Calculated properties

gas-phase reaction Sc(Me-amd)3 → Sc(CH3NC(CH3)NCH2)(Me-amd) + HMe-amd, HMe-amd: N,N'-dimethylacetamidine, Me-amd: N,N'-dimethylacetamidinate | transition-state theory on ωB97M(2)//PBE0-D3(BJ) with Lindemann falloff (remark: the same calculation in ωB97M-V missed its lab check on main-group rates; the saddle lies below the separated products; a bond opens before this saddle, over an unknown barrier) | log10 of an upper bound on the rate constant in s⁻¹ (300 °C, in 100 Pa of N2): -8.8
gas-phase reaction HfI3 → HfI2 + I | a collision-limit estimate on ωB97M(2)//PBE0-D3(BJ) with Lindemann falloff (remark: not checked against measurements) | log10 of an upper bound on the rate constant in s⁻¹ (300 °C, in 100 Pa of N2): -18.6